Calculated properties

[r2SCAN] tetragonal La2YSi2 (space group P4/mbm): ΔEf = -0.76 eV per atom
[r2SCANh] RbCd26S26F (space group Fm-3m): ΔEf = -0.79 eV per atom
[PBEsol] rhombohedral Zr3InC2Sb (space group R3m): ΔEf = -0.74 eV per atom
[r2SCAN] monoclinic GaSi3C3N (space group Cm): ΔEf = -0.36 eV per atom
[r2SCAN] LiZn2InO4 (space group I4/mmm): ΔEf = -1.73 eV per atom
[r2SCAN] hexagonal Hf3Pb2B4 (space group P-6m2): ΔEf = -0.68 eV per atom
[r2SCANh] triclinic PbCu15Zn8GaSn7S32 (space group P1): ΔEf = -0.61 eV per atom
[r2SCAN+rVV10] Ac5Ge3 (space group P63/mcm): ΔEf = -0.71 eV per atom
[r2SCAN] tetragonal Ta3Ru (space group P4/mmm): ΔEf = -0.31 eV per atom
[r2SCAN+rVV10] monoclinic InVTe2O8 (space group P21/c): ΔEf = -1.74 eV per atom
[HSE06] Ca2Mo3O8 (space group R-3m): ΔEf = -2.35 eV per atom
[r2SCAN] monoclinic Na2ZnGeO4 (space group Pc): ΔEf = -1.89 eV per atom
[r2SCAN] rhombohedral Gd25Rh53 (space group R3): ΔEf = -0.70 eV per atom
[r2SCAN] orthorhombic AgTaO3 (space group Pnn2): ΔEf = -2.15 eV per atom
[r2SCAN] tetragonal Co2NbAl (space group P4/mmm): ΔEf = -0.31 eV per atom
[r2SCAN] tetragonal ScPt5Ge (space group I4/mmm): ΔEf = -0.84 eV per atom
[HSE06] orthorhombic BaCaNF (space group Pmmn): ΔEf = -1.90 eV per atom
[HSE06] triclinic SrCu7Mn4AlGe3Se16 (space group P1): ΔEf = -0.67 eV per atom
[r2SCAN+rVV10] hexagonal CsNi27Ge9Te18 (space group P-6m2): ΔEf = -0.24 eV per atom
[r2SCAN] Li2W2O7 (space group P21/c): ΔEf = -2.35 eV per atom
[r2SCAN+rVV10] ZrW2O8 (space group P21/m): ΔEf = -2.61 eV per atom
[PBEsol] Ti3P-type Ta3Si: ΔEf = -0.47 eV per atom; vs measured: formation enthalpy -36.9 kcal/mol, or -0.4 eV/atom (298 K)
[r2SCAN] hexagonal Al3NbN4 (space group P63/mmc): ΔEf = -1.43 eV per atom
[r2SCAN+rVV10] Mg2SbI (space group I-42d): ΔEf = -0.62 eV per atom